{"compound": "Co₆Ca₂P₅(103)", "space_group": "No. 139", "system": "a half layer of Co termination above a half layer of P, P, a half layer of Co and P", "method": "DFT-r2SCAN", "μ_loc (topmost Co atoms) [μ_B]": 1.45}
{"compound": "SrMnS₂O₈(101̄4)", "space_group": "No. 148", "system": "O termination above O and O", "method": "r2SCAN+U", "μ_loc (topmost Mn atoms) [μ_B]": 4.21}
{"compound": "orthorhombic MnCoSi", "space_group": "Pnma", "system": "(100) surface, ending in Mn over Co", "method": "DFT-r2SCAN", "μ_loc (topmost Mn atoms) [μ_B]": 3.74, "μ_loc (topmost Co atoms) [μ_B]": 1.22}
{"compound": "CrB-type CoY(001)", "space_group": "No. 63", "system": "CoY termination above CoY", "method": "DFT-r2SCAN", "μ_loc (topmost Co atoms) [μ_B]": 1.57}
{"compound": "gadolinium orthosilicate (Gd₂SiO₅)", "space_group": "No. 15", "system": "(201̄) slab, O termination above O", "method": "DFT-r2SCAN", "μ_loc (topmost Gd atoms) [μ_B]": 6.81}
{"compound": "MAB phase manganese aluminium boride(110)", "space_group": "No. 65", "system": "Mn termination above B", "method": "DFT-r2SCAN", "μ_loc (topmost Mn atoms) [μ_B]": 3.23}
{"compound": "CePdAs", "space_group": "P63/mmc", "system": "(10-10) surface, ending in PdAs over 2 Ce", "method": "DFT-r2SCAN", "μ_loc (topmost Ce atoms) [μ_B]": 1.00}
{"compound": "Fe₂Sr₃O₈(001)", "space_group": "No. 12", "system": "Sr termination above 2 O", "method": "DFT-r2SCAN", "μ_loc (topmost Fe atoms) [μ_B]": 2.08}
{"compound": "chromium(III) nitride (CrN)", "space_group": "No. 71", "system": "(211) slab, N termination above Cr", "method": "DFT-r2SCAN", "μ_loc (topmost Cr atoms) [μ_B]": 1.88}
{"compound": "steedeite (Mn₂NaH₂Si₃BO₁₁)", "system": "(001) slab, H (out of NaH) termination above O, B, O, HO, O, O, Na (out of NaH), Si, Si and O", "method": "r2SCAN+U", "μ_loc (topmost Mn atoms) [μ_B]": 4.24}
{"compound": "VMn", "space_group": "Pm-3m", "system": "(111) surface, ending in half a plane of Mn over V", "method": "DFT-r2SCAN", "μ_loc (topmost Mn atoms) [μ_B]": 3.74, "μ_loc (topmost V atoms) [μ_B]": 2.37}
{"compound": "Y2CuO4", "space_group": "Cmce", "system": "(111) surface, ending in half a plane of O over 2 Y", "method": "DFT-r2SCAN", "μ_loc (topmost Cu atoms) [μ_B]": 0.48}
{"compound": "Gd₃ONSe₂(201̄)", "space_group": "No. 12", "system": "O termination above Gd", "method": "DFT-r2SCAN", "μ_loc (topmost Gd atoms) [μ_B]": 6.83}
{"compound": "hexavanadium tridecaoxide (V₆O₁₃)", "space_group": "No. 69", "system": "(012) slab, 0.5 O (out of VO) termination above V", "method": "DFT-r2SCAN", "μ_loc (topmost V atoms) [μ_B]": 1.53}
{"compound": "κ-Co3AlC", "space_group": "Pm-3m", "system": "(110) surface, ending in half a plane of Co over CoAlC", "method": "DFT-r2SCAN", "μ_loc (topmost Co atoms) [μ_B]": 1.66}
{"compound": "Co₂FeGe₂(100)", "space_group": "No. 51", "system": "a half layer of CoGe₂ termination above FeCo", "method": "DFT-r2SCAN", "μ_loc (topmost Co atoms) [μ_B]": 1.36, "μ_loc (topmost Fe atoms) [μ_B]": 2.88}
{"compound": "Cu₂Er₂O₅(100)", "space_group": "No. 33", "system": "a half layer of O termination above Cu, Er, a half layer of O, O, 2 O, Er, Cu, Cu, Er, 2 O, O, 2 O, Er, Cu, Cu, Er, 2 O, O, 2 O, Er, Cu, Cu, Er, 2 O and O", "method": "DFT-r2SCAN", "remark": "4f moments left out", "μ_loc (topmost Cu atoms) [μ_B]": 0.54}
{"compound": "VSn2", "space_group": "Fddd", "system": "(010) surface, ending in Sn over V2Sn2", "method": "DFT-r2SCAN", "μ_loc (topmost V atoms) [μ_B]": 2.07}
{"compound": "L10 GaMn(100)", "space_group": "No. 123", "system": "a half layer of Mn termination above Ga", "method": "DFT-r2SCAN", "μ_loc (topmost Mn atoms) [μ_B]": 3.92}
{"compound": "GdScS3", "space_group": "Pnma", "system": "(100) surface, ending in 2 S over Gd", "method": "DFT-r2SCAN", "μ_loc (topmost Gd atoms) [μ_B]": 6.95}
{"compound": "SnCrO₄(100)", "space_group": "No. 65", "system": "O termination above CrSnO₂", "method": "DFT-r2SCAN", "μ_loc (topmost Cr atoms) [μ_B]": 1.88}
{"compound": "V₆Fe₄Mg₃O₂₄(021)", "space_group": "No. 2", "system": "a half layer of O termination above O, O, O, O, a half layer of O and O", "method": "r2SCAN+U", "μ_loc (topmost Fe atoms) [μ_B]": 3.89}
{"compound": "V₂P₄S₁₃(011)", "space_group": "No. 2", "system": "2 S termination above 2 S and S", "method": "r2SCAN+rVV10", "μ_loc (topmost V atoms) [μ_B]": 1.15}
{"compound": "infinite-layer CuCaO₂(001)", "system": "a half layer of Ca termination above CuO₂", "method": "DFT-r2SCAN", "remark": "The ionisation energy lies outside the usual range, so it may be wrong", "μ_loc (topmost Cu atoms) [μ_B]": 0.47}